Within HSE06, Be2SnSiP4 [I-4] is found to have a total magnetic moment per atom of 0.00 Bohr magnetons per atom.
Within r2SCAN, ZrAl26B54 [P6/mmm] is found to have a total magnetic moment per atom of 0.00 Bohr magnetons per atom.
(NO2)7Pd(NO)(PF6)8 [Pm] was studied in HSE06+D3, where its total magnetic moment per atom equals 0.00 Bohr magnetons per atom.
NdWN3 [Pca21] was studied in r2SCAN (remark: 4f moments left out), where its total magnetic moment per atom equals 0.00 Bohr magnetons per atom.
Within HSE06, SrLaCdNbO6 [P21] is found to have a total magnetic moment per atom of 0.00 Bohr magnetons per atom.
Within r2SCAN, C14 MoBe2 [P63/mmc] is found to have a total magnetic moment per atom of 0.00 Bohr magnetons per atom.
Within r2SCAN+rVV10, Ca(O2)2 [I41/amd] (remark: the magnetic order is undecided) is found to have a total magnetic moment per atom of 0.40 Bohr magnetons per atom.
RbW18Mo8Bi4 [P4/mmm] was studied in r2SCAN, where its total magnetic moment per atom equals 0.00 Bohr magnetons per atom.
Within r2SCAN, NbMo3Co4Si4 [Pm] (remark: the magnetic order is undecided) is found to have a total magnetic moment per atom of 0.21 Bohr magnetons per atom.
Within r2SCAN, TaNb5BiTe [Pmm2] is found to have a total magnetic moment per atom of 0.00 Bohr magnetons per atom.
Within r2SCAN, half-Heusler LiMgSb [F-43m] is found to have a total magnetic moment per atom of 0.00 Bohr magnetons per atom.
Within HSE06+D3, LuBiO4 [Pbcm] is found to have a total magnetic moment per atom of 0.00 Bohr magnetons per atom.